DFT results

Q: What does LAK on r2SCAN geometries give for a Ga atom (bonded to 4 O; 3.03 Å from the defect) at an O vacancy (charge 0; the missing O was bonded to 2 In and 1 Ga; nearest metals In at 1.9 Å, In at 1.9 Å, Ga at 3.0 Å, In at 3.1 Å and Ga at 3.5 Å) in amorphous InGaZnO4 (remark: such values missed their lab check; a learned potential made the glass)?
A: The quadrupole coupling C_Q of ⁷¹Ga is 26.7 MHz.